| Compound | Symmetry | Functional | Remark | Magnetic moment [μB per atom] |
|---|---|---|---|---|
| Ni$_{2}$CuBiO$_{6}$ | P2$_{1}$/c | r²SCAN+U+rVV10 | - | 0.10 |
| Mn$_{2}$Mg$_{3}$N$_{4}$ | C2/m | DFT (r2SCAN) | - | 0.02 |
| CuPN$_{2}$ | I$\bar{4}$2d | DFT (r2SCAN) | - | 0.00 |
| Ga$_{2}$O | P$\bar{1}$ | DFT (r2SCAN) | - | 0.00 |
| Ti3NbP5 | C2/m | r²SCAN+rVV10 | - | 0.00 |
| VGaSi2 | P-1 | DFT (r2SCAN) | the magnetic order is undecided | 0.01 |
| ZnAg$_{4}$S$_{3}$ | Cc | r²SCAN+rVV10 | - | 0.00 |
| Cs2PbZnO4 | I-4 | DFT (r2SCAN) | - | 0.00 |
| W4Zn3 | P21/m | DFT (r2SCAN) | - | 0.00 |
| W$_{9}$C | Pmn2$_{1}$ | DFT (r2SCAN) | - | 0.00 |
| TaFe$_{2}$Ca$_{2}$N$_{5}$ | Pnnm | DFT (r2SCAN) | - | 0.00 |
| TiMo2Si | P42/mmc | DFT (r2SCAN) | - | 0.00 |